Computed values

Compound & Symmetry & Case & Functional & Magnetization M [Bohr magnetons per atom] \\
\hline
VTeSe & - & sheet, two layers, turned 180°, Se over a hollow & LDA & 0.22 \\
HfFeNi & #74 & 1:1 superlattice & LAK & 0.71 \\
LaGdGe$_2$Sn$_2$ & #119 & 1:1 superlattice & PBE & 1.17 \\
FeCoSb$_2$PS & #6 & 1:1 superlattice & PBEsol & 0.12 \\
TaVC2 & P-6m2 & - & r2SCAN & 0.37 \\
MnFeCo$_2$ & #71 & - & r2SCAN & 2.42 \\
CoRhNi2Cu2 & P3m1 & 2 + 2 superlattice & PBE & 0.54 \\
Fe$_3$Ni & #123 & - & PBEsol & 2.08 \\